We ran G0W0@ωB97X-D3(BJ)//ωB97X-D3(BJ) on gaseous P(NH2)(OtBu)2 (name: aminobis(tert-butoxy)phosphine) and found that its E_B of occupied level 7 (numbered from the HOMO, degenerate levels grouped) is 12.5 eV, its E_B of occupied level 8 (numbered from the HOMO, degenerate levels grouped) is 13.0 eV, its E_B of occupied level 9 (numbered from the HOMO, degenerate levels grouped) is 13.1 eV, its E_B of occupied level 10 (numbered from the HOMO, degenerate levels grouped) is 13.5 eV, its E_B of occupied level 11 (numbered from the HOMO, degenerate levels grouped) is 14.0 eV and its E_B of occupied level 12 (numbered from the HOMO, degenerate levels grouped) is 14.4 eV.

We ran G0W0@ωB97X-D3(BJ)//ωB97X-D3(BJ) on gaseous TaCl4(NC4H8) (name: tetrachloro(pyrrolidino)tantalum) (remark: not checked against measurements) and found that its E_B of occupied level 7 (numbered from the HOMO, degenerate levels grouped) is 12.7 eV, its E_B of occupied level 8 (numbered from the HOMO, degenerate levels grouped) is 13.0 eV, its E_B of occupied level 9 (numbered from the HOMO, degenerate levels grouped) is 13.0 eV, its E_B of occupied level 10 (numbered from the HOMO, degenerate levels grouped) is 13.3 eV, its E_B of occupied level 11 (numbered from the HOMO, degenerate levels grouped) is 13.3 eV and its E_B of occupied level 12 (numbered from the HOMO, degenerate levels grouped) is 13.3 eV.